## FeNiTi4, film with its surfaces parallel to the (110) planes, thickness ~8 Å, Cu replacing the outermost Fe atoms
HSE results
density of states within about 0.2 eV of the Fermi level: 0.581 states/eV per atom

## AuMoTi2 (space group Fm-3m)
r²SCAN+SOC results
density of states within about 0.2 eV of the Fermi level: 0.892 states/eV per atom
mean Fermi velocity: 3.076 10⁵ m/s

## (100) CaGa4Ti2 surface (space group I4/mmm), 10.2 Å thin film
r²SCAN results
density of states within about 0.2 eV of the Fermi level: 0.703 states/eV per atom

## (10-10) Cd2HgO3 surface (space group R-3m), 4.9 Å thin film
HSE results
density of states within about 0.2 eV of the Fermi level: 0.093 states/eV per atom

## (110) Si4VW surface (space group P4/mmm), 9.0 Å thin film
GGA-PBEsol results
density of states within about 0.2 eV of the Fermi level: 0.753 states/eV per atom

## SrRhGa (space group P4/nmm)
HSE results
density of states within about 0.2 eV of the Fermi level: 0.174 states/eV per atom

## MnCo4Pd (space group P2/m), (110) surface, 4.4 Å film
GGA-PBEsol results
density of states within about 0.2 eV of the Fermi level: 1.264 states/eV per atom
largest spin moment on one atom: 3.839 μB

## Ni6Sc2Si (space group C2/m)
r²SCAN results
density of states within about 0.2 eV of the Fermi level: 0.536 states/eV per atom

## (001) C4NbTa4 surface (space group I4/m), 6.7 Å thin film
HSE results
remark: doubtful
density of states within about 0.2 eV of the Fermi level: 0.280 states/eV per atom

## (110) Mg2TiZr surface (space group P4mm), 6.3 Å thin film
HSE results
density of states within about 0.2 eV of the Fermi level: 0.892 states/eV per atom

## (100) AlGaPt2Sr surface (space group I-4m2), 8.4 Å thin film
HSE results
density of states within about 0.2 eV of the Fermi level: 0.361 states/eV per atom

## (100) Al2Pd5Y surface (space group I4/mmm), 10.2 Å thin film
HSE results
density of states within about 0.2 eV of the Fermi level: 0.328 states/eV per atom